Calculated properties

formula; symmetry; system; theory; remark; result
Rh2Pt; I4/mmm, tetragonal; -; DFT-LDA; -; "density of states within about 0.2 eV of the Fermi level 1.570 states/eV per atom; mean Fermi velocity 4.280 10⁵ m/s"
AgF2H; R-3m; (11-20) surface, 3.7 Å film; DFT (PBEsol); -; electron affinity 3.9 eV
(0001) Cs2TaBr6 surface; P-3m1, trigonal; t_film = 18.8 Å; r²SCAN+SOC; -; density of states within about 0.2 eV of the Fermi level 0.980 states/eV per atom
CaPtPdGa5; Imm2; -; DFT (r2SCAN); -; "lattice constant a 3.984 Å; lattice constant b 7.337 Å; lattice constant c 9.921 Å; density 7.904 g/cm³; mean distance to the nearest neighbour 2.558 Å; shortest distance between two atoms 2.409 Å"
HfSnS2Te2; P2/m, monoclinic; nanosheet, thickness of 2 layers; HSE06+D3(BJ); doubtful; work function 5.4 eV
(0001) hexagonal UPt3 surface; -; t_film = 7.4 Å; DFT-LDA; -; net magnetic moment 0.4 μB per atom
Li2MoOF5; Cm, monoclinic; -; DFT (r2SCAN); -; "calculated widest gap near the Fermi level 3.133 eV; calculated gap between filled and empty levels 1.688 eV"
PdPtSe2O6; P-1, triclinic; -; mBEEF; doubtful: it includes the strain energy of another functional's geometry; formation energy -0.7 eV per atom
(10-10) MgHf2Ni4Al surface; P-3m1, trigonal; t_film = 7.1 Å; DFT-LDA; -; calculated band gap 0.0 eV
(11-20) BaCaZn2Sn2 surface; P-3m1, trigonal; t_film = 9.3 Å; optPBE-vdW; -; work function 3.4 eV
Heusler CeCu2In; -; silver replacing copper, 1 of 16 replaced; hybrid DFT (HSE06); doubtful: it includes the strain energy of another functional's geometry; substitution energy 0.0 eV
(010) SrLaAuSTe2 surface; Cmcm, orthorhombic; t_film = 14.4 Å; DFT (r2SCAN); -; surface energy 0.6 J/m²
Cd3Hg3S4Te2; P3m1, trigonal; neutral mercury vacancy (site 3 of 3), 48-atom simulation cell, with respect to the elemental phases; r²SCAN+SOC; -; formation energy 1.0 eV
(11-20) SrMgAg2Ga2 surface; P-3m1, trigonal; t_film = 9.0 Å; mTASK; -; work function 3.2 eV
(100) YRuSi surface; P4/nmm, tetragonal; t_film = 10.4 Å; DFT (PBEsol); -; work function 3.8 eV
CaCu2SiSe3Te; Cm; -; hybrid DFT (HSE06); -; calculated band gap 2.2 eV
ZrRuAl; P31m, trigonal; -; DFT (r2SCAN); -; density of states within about 0.4 eV of the Fermi level 0.651 states/eV per atom
ScRu2Ga2; P4/mbm, tetragonal; -; DFT (r2SCAN); -; volume 15 Å³ per atom
(100) KAuTe2 surface; P4/mbm, tetragonal; t_film = 8.0 Å; DFT (PBEsol); -; ionization potential 5.3 eV
Pt3Pd2Zn4; P-3m1; (10-11) surface, 10.1 Å film; r²SCAN+rVV10+SOC; -; calculated band gap 0.0 eV
MnAgIn2Se4; I-42m; neutral Ag-on-In antisite, 32-atom cell; DFT-LDA; -; "density of states within about 0.4 eV of the Fermi level 0.242 states/eV per atom; spin polarisation near the Fermi level -45.79 %; net spin moment of the cell 18.86 μB; largest spin moment on one atom 4.282 μB"
AgCoCl3; Cmc2_1, orthorhombic; -; r²SCAN+D3(BJ); not the ground state; net magnetic moment 0.6 μB per atom
TiVCrMn; F-43m; (110) surface, 6.2 Å film; MACE-MPA-0 (machine-learned potential); -; surface energy 2.4 J/m²
NiAs-type SnCu; P6_3/mmc, hexagonal; -; DFT (r2SCAN); -; density of states within about 0.4 eV of the Fermi level 0.300 states/eV per atom